Calculated properties

## threefold-coordinated Si atom bonded to two Si and one O, close to the HfSiO4/Si(001) interface, 0.7 Å into the Si from interface 1, the upper (001) face of Si against HfSiO4, total charge 0, reaction: among the atoms of Si• + HCl, a step that breaks O-Hf and O-H and forms Si-H and Si-Cl
r2SCAN meta-GGA results
remark: one path at one site in one model; a more direct path may be much lower; not checked against measurements
energy of the transition state relative to the neutral dangling bond alone and HCl in the gas: 1.03 eV